Mg2PbSbBr3 (space group P4/mmm, No. 123)
functional: PBE+D3
near-Fermi-level density of states (DOS, window half-width ≈ 0.2 eV): 0.133 states/eV per atom

LaNi3Pb2 (space group P6/mmm), at 3 GPa
functional: GGA-PBE
near-Fermi-level density of states (DOS, window half-width ≈ 0.2 eV): 1.098 states/eV per atom

In3Sb (space group Pmm2)
functional: r2SCAN meta-GGA
near-Fermi-level density of states (DOS, window half-width ≈ 0.2 eV): 0.376 states/eV per atom
Fermi-surface average of vF: 8.272 10⁵ m/s

TiSi (space group Cmmm, No. 65)
functional: DFT-LDA
near-Fermi-level density of states (DOS, window half-width ≈ 0.2 eV): 0.524 states/eV per atom
Fermi-surface average of vF: 4.513 10⁵ m/s
GH: 63.90 GPa
Young's modulus (Voigt–Reuss–Hill average): 168.0 GPa
νH: 0.315
longitudinal sound velocity vl (polycrystalline): 7.188 km/s
expt.: TiSi (Pnma): Young's modulus = 214.84 GPa

CrMnO4 (space group Cmmm), at 5 GPa
functional: GGA-PBEsol
near-Fermi-level density of states (DOS, window half-width ≈ 0.2 eV): 0.359 states/eV per atom
spin polarization around the Fermi energy: -66.72 %
highest spin moment of any atom: 2.372 Bohr magnetons

Ag2Cu3NiSn2 (space group Pm, No. 6), +3% equibiaxial strain in (100)
functional: WC
near-Fermi-level density of states (DOS, window half-width ≈ 0.2 eV): 0.374 states/eV per atom

ZrTi2N3 (space group P-3m1, No. 164), +3% equibiaxial strain in (10-10)
functional: GGA-PBE
near-Fermi-level density of states (DOS, window half-width ≈ 0.2 eV): 0.397 states/eV per atom

TaNb3P4 (space group Pm, No. 6), under uniaxial strain of -0.5% in the [001] direction
functional: AM05
near-Fermi-level density of states (DOS, window half-width ≈ 0.2 eV): 0.698 states/eV per atom

Zr2NbO6 (space group P-3m1, No. 164), +3% equibiaxial strain in (0001)
functional: LAK
near-Fermi-level density of states (DOS, window half-width ≈ 0.2 eV): 0.663 states/eV per atom

Au4In3Sn (space group Pmm2, No. 25), +3% equibiaxial strain in (010)
functional: revTPSS
remark: doubtful: the k-mesh, or the interpolation on it, may be too coarse
near-Fermi-level density of states (DOS, window half-width ≈ 0.2 eV): 0.326 states/eV per atom

NiAs-type TiAs, atoms initially in the NiAs-type arrangement
functional: DFT-LDA
near-Fermi-level density of states (DOS, window half-width ≈ 0.2 eV): 0.837 states/eV per atom
Fermi-surface average of vF: 2.870 10⁵ m/s
GH: 72.81 GPa
Young's modulus (Voigt–Reuss–Hill average): 185.3 GPa
elastic constant C11: 188.0 GPa
elastic constant C12: 78.88 GPa

Sn2S2SeTe (space group P3m1, No. 156), -2% equibiaxial strain in (0001)
functional: r2SCAN+rVV10
near-Fermi-level density of states (DOS, window half-width ≈ 0.2 eV): 0.225 states/eV per atom